DFT results

* the reaction MoO2Br2* + B* → MoO2Br* + BBr* on Mo(110) precovered with 23.2 B per nm², 1.12 nm² cell: optB88-vdW//rev-vdW-DF2 (remark: the same calculation in rev-vdW-DF2 missed its lab check on clean surfaces' barriers; only an estimate, as no saddle converged; it binds differently on the clean surface) energy of the transition state less that on the clean surface, both relative to the gas 2.93 eV
* reaction Ni(iPr-amd)2* → Ni(CH3CH(CH3)NC(CH2)NCH(CH3)CH3)(iPr-amd)* + H* on Ni/Si-terminated NiSi(111) precovered with 2.6 H per nm², 1.54 nm² cell, iPr-amd: N,N'-diisopropylacetamidinate: r2SCAN+rVV10//rev-vdW-DF2 (remark: the same calculation in rev-vdW-DF2 missed its lab check on clean surfaces' barriers; the layer rearranges into a higher form than its reference, and a lower one may exist; it binds differently on the clean surface) energy of the transition state less that on the clean surface, both relative to the gas 0.64 eV
* reaction RuCp2* → Ru(Cp)* + (Cp)* on Ru(0001) precovered with 5.0 O per nm², 1.59 nm² surface supercell: r2SCAN+rVV10//rev-vdW-DF2 (remark: the same calculation in rev-vdW-DF2 missed its lab check on clean surfaces' barriers; DFT didn't follow the whole path; the clean surface's value is doubtful) energy of the transition state less that on the clean surface, both relative to the gas 0.33 eV
* reaction H2* → 2 H* on Ir(111) precovered with 1.2 (MeCp) per nm², 1.61 nm² surface supercell: rev-vdW-DF2 (remark: this method missed its lab check on clean surfaces' barriers; a stray imaginary mode, so a lower structure may lie near; the saddle is mainly another motion than the bond's breaking; the clean surface's cell may differ in width; the clean surface's value is doubtful) energy of the transition state less that on the clean surface, both relative to the gas 0.04 eV
* reaction HBr* → Br* + H* on Si-terminated C54-TiSi2(111) precovered with 18.4 Si per nm², 1.36 nm² surface supercell: r2SCAN+rVV10//rev-vdW-DF2 (remark: the same calculation in rev-vdW-DF2 missed its lab check on clean surfaces' barriers; the surface itself rearranges; the layer rearranges into a lower form than its reference; the layer is metastable; a lower path, on which other bonds change too, may exist; the clean surface's value is doubtful) energy of the transition state less that on the clean surface, both relative to the gas -0.21 eV
* reaction AlH3(N(CH3)3)* → AlH2(N(CH3)3)* + H* on Al/Ni-terminated NiAl(110) precovered with 2.4 acac per nm², 1.64 nm² cell, acac: acetylacetonate: r2SCAN+rVV10//rev-vdW-DF2 (remark: the same calculation in rev-vdW-DF2 missed its lab check on clean surfaces' barriers; the clean surface's cell may differ in width) energy of the transition state less that on the clean surface, both relative to the gas 0.33 eV
* reaction OH* → H* + O* on Al-terminated RuAl(100) precovered with 20.5 O per nm², 1.07 nm² surface supercell: optB88-vdW//rev-vdW-DF2 (remark: the same calculation in rev-vdW-DF2 missed its lab check on clean surfaces' barriers; the layer has a lower arrangement that the search missed; the barrier may be too high, as the path starts above the reactants' lowest state; the saddle has no imaginary mode on a rigid slab; the surface itself rearranges; may include a further rebuilding of the surface) energy of the transition state less that on the clean surface, both relative to the gas 0.59 eV
* dissociation step *Rh(CH₂CHCH)(CO)₂ → *Rh(CO)₂ + *CH₂CHCH on O/Rh(111) with 9.9 O atoms per nm² already on the surface, 1.01 nm² surface supercell: optB88-vdW//rev-vdW-DF2 (remark: the same calculation in rev-vdW-DF2 missed its lab check on clean surfaces' barriers; the layer rearranges into a higher form than its reference, and a lower one may exist; the search may have missed a lower arrangement of the layer; it binds differently on the clean surface; the clean surface's value is doubtful) energy of the transition state less that on the clean surface, both relative to the gas 3.16 eV
* reaction Co(PF3)* → Co* + PF3* on Co/Si-terminated CoSi(100) precovered with 15.4 Si per nm², 1.17 nm² surface supercell: rev-vdW-DF2 (remark: this method missed its lab check on clean surfaces' barriers; the barrier may be too high, as the path starts above the reactants' lowest state; the surface itself rearranges) energy of the transition state less that on the clean surface, both relative to the gas -0.78 eV
* reaction SiCl* + H* → HCl* + Si* on Si-terminated tetragonal MoSi2(112) precovered with 14.5 O per nm², 1.24 nm² surface supercell: RPBE//rev-vdW-DF2 (remark: the layer has a lower arrangement that the search missed; the barrier may be too high, as the path starts above the reactants' lowest state; the surface itself rearranges; the layer rearranges into a higher form than its reference, and a lower one may exist; may include a further rebuilding of the surface) energy of the transition state less that on the clean surface, both relative to the gas 3.22 eV
* reaction H2* → 2 H* on Si-terminated CoSi2(111) precovered with 13.5 Si per nm², 1.12 nm² surface supercell: RPBE//rev-vdW-DF2 (remark: the saddle has no imaginary mode on a rigid slab; the clean surface was searched harder than the layer; the clean surface's value is doubtful) energy of the transition state less that on the clean surface, both relative to the gas 0.14 eV
* reaction Pt(MeCp)(CH3)3* → Pt(MeCp)(CH3)2* + CH3* on Si-terminated PtSi(011) (axes b < a < c) precovered with 3.8 N(CH3)2 per nm², 1.58 nm² surface supercell: RPBE//rev-vdW-DF2 (remark: it binds differently on the clean surface) energy of the transition state less that on the clean surface, both relative to the gas 1.22 eV
* reaction Cu(acac)2* → Cu(acac)* + acac* on Al-terminated θ-CuAl2(001) precovered with 1.6 acac per nm², 1.83 nm² cell, acac: acetylacetonate: RPBE//rev-vdW-DF2 (remark: the barrier may be far too high, as the path may not begin at the reactant's lowest pose; the saddle has no imaginary mode on a rigid slab; the surface itself rearranges; the clean surface's value is doubtful; it binds differently on the clean surface) energy of the transition state less that on the clean surface, both relative to the gas 2.06 eV